Simulation summary

According to r²SCAN, a neutral vanadium-on-tantalum antisite defect in TaVAl (Imma) (supercell size: 36 atoms, reference: pure elements) has a formation enthalpy of 0.82 eV.
According to DD-r²SCANH, CsAuF4 (cesium tetrafluoroaurate(III)) (C2/m) has a calculated width of the largest electronic gap close to EF of 7.304 eV and a calculated energy of the lowest unoccupied state relative to the highest occupied state of 7.304 eV.
According to PET-OMat-S+D3(BJ) (machine-learned potential), indium-site aluminum (Al(In)) in Y2Sc3InN6 (P4mm) (sublattice concentration 1/4) has a substitution energy E_sub of -2.05 eV.
According to rVV10, a sheet of TiSTe (R-3m) (2 layers) has an energy of cleavage of 0.42 J/m².
According to r²SCAN, a neutral Rb vacancy (10-fold site) in Rb2As3 (Fmmm) (30-atom cell) (remark: doubtful: the moment doesn't fit the electron count, so bands are partly filled on this k-mesh) has a net spin magnetisation per cell of 0.704 Bohr magnetons and a largest local spin magnetic moment μ_spin of 0.062 Bohr magnetons.
According to r²SCAN, Ti9Fe2Au16 (C2/m) (far pair) (remark: doubtful: the cells may be in different spin or electronic states, so their differences needn't come from the stated change) has a defect–defect interaction energy (negative if attractive) of 0.094 eV.
At the GGA-PBEsol level, YB4 (yttrium tetraboride) (P4/mbm) shows a DOS within ~0.4 eV of EF of 0.111 states/eV per atom.
At the GGA-PBEsol level, a RbScHgBr6(11-20) slab (P312) (14.1 Å thick layer) shows a surface energy per unit area of 0.10 J/m².
At the HISS level, a Ba3Zn4Ge2(110) slab (C2/m) (8.2 Å thick layer) (remark: doubtful: it includes the strain energy of another functional's geometry) shows a surface energy per unit area of 0.78 J/m².
At the SCAN level, a neutral P interstitial in Ba2P7Br (P21/m) (40-atom cell, from the pure elements) (remark: doubtful: it includes the strain energy of another functional's geometry) shows a formation enthalpy of 1.98 eV.
At the HSE level, the (110) surface of NaBaHgBi (F-43m) (11.3 Å film) shows a calculated band-gap energy of 1.06 eV.
According to DFT-LDA, a neutral phosphorus-on-cadmium antisite defect (P(Cd)) in LaAgCdP2 (P3m1) (supercell size: 30 atoms, reference: pure elements) (remark: doubtful: it includes the strain energy of another functional's geometry) has a formation enthalpy of 2.24 eV.
At the TM level, W2O3IBr3 (Cm) (remark: doubtful: it includes the strain energy of another functional's geometry) shows a formation enthalpy of -1.29 eV per atom.
At the r²SCAN level, cobalt-site iridium (Ir(Co)) in MgCoGe (P4/nmm) (sublattice concentration 1/8) shows a cell parameter a of 3.887 angstrom, a c-axis length of 6.125 angstrom, a ⟨d⟩ from the doped site to its 4 NNs of 2.461 angstrom and a change in cell volume per atom of 1.771 %.
At the HSE level, a (0001)-oriented surface of Co (cobalt metal) (P6/mmm) (3.2 Å thick layer) shows a calculated band-gap energy of 0.00 eV. In experiments on bulk Co (phase not stated), the band gap is 0 eV (a metal, no gap).
According to HSE, a neutral silver vacancy (V(Ag)) in tetragonal CsAgCl2 (supercell of 32 atoms) (remark: doubtful) has a net spin magnetisation per cell of 1 Bohr magnetons.
At the WC level, the (0001) surface of InSn3 (P63/mmc) (8.2 Å film) shows a work function of 3.72 eV.
At the PET-OMAD-S (machine-learned potential) level, Ge5Te6 (C2/m) shows a Hill-averaged shear modulus GH of 21.23 GPa, a polycrystalline Young's modulus (Hill) of 54.51 GPa, a Poisson's ratio from the Hill-averaged bulk and shear moduli of 0.284, a speed of sound (longitudinal, polycrystalline) of 3.294 km/s, a transverse wave speed cT in a polycrystalline solid of 1.810 km/s and an elastic-constant Debye temperature TD of 202.0 K.
According to PBEsol+D3(BJ), AsNF2 (Cmc2_1) has a formation enthalpy of -0.89 eV per atom.
At the r²SCAN+SOC level, the (110) surface of La2AsSe (P4/mmm) (9.1 Å film) (remark: doubtful) shows a DOS within ~0.2 eV of EF of 0.334 states/eV per atom.
According to HSE06@PBE, the (110) surface of LaSO (Cmce) (10.7 Å film) has a calculated Eg^dir of 2.996 eV.
According to r²SCAN+SOC, an AcCN2F(010) slab (P2_1/m) (6.2 Å thick layer) (remark: doubtful: it includes the strain energy of another functional's geometry) has a surface energy per unit area of 0.78 J/m².
According to DFT-LDA, a Pb3S2Se(100) slab (Immm) (8.4 Å thick layer) has an E_vac − E_CBM of 3.68 eV.
According to vdW-DF-cx, a BaPdO3(11-20) slab (P6_3mc) (8.5 Å thick layer) has an E_vac − E_CBM of 3.49 eV.
At the r²SCAN level, a Sr5Ca2(010) slab (C2/m) (8.7 Å thick layer) shows a surface energy per unit area of 0.39 J/m².
At the r²SCAN level, a Na4LiI5(100) slab (Immm) (6.7 Å thick layer) shows an E_vac − E_CBM of 2.00 eV.
According to HSE03, a (11-20) film of Hf2ZnN (about 10 Å thick (on the ordered crystal's own axes), with Cd for the outermost Zn) has a calculated band-gap energy of 0.00 eV.
According to PET-MAD-S 1.6 (machine-learned potential), a Ru4Pt3(110) slab (I4/mmm) (7.6 Å thick layer) has a surface energy per unit area of 2.75 J/m².
At the GGA-PBEsol level, HfTaGaC (P-3m1) shows a bulk modulus K of 176 GPa.
According to PET-OMAD-S (machine-learned potential), Cu12AlGe3 (Im-3m) has a formation enthalpy of -0.06 eV per atom.
At the r²SCAN level, a Rh2Ni3(001) slab (Immm) (19.2 Å thick layer) shows a DOS within ~0.2 eV of EF of 0.941 states/eV per atom, a spin polarisation near the Fermi level of -61.05 % and a largest local spin magnetic moment μ_spin of 1.145 Bohr magnetons.
According to WC, a TaRhNiZn(100) slab (I-4m2) (3.9 Å thick layer) has a work function of 4.20 eV.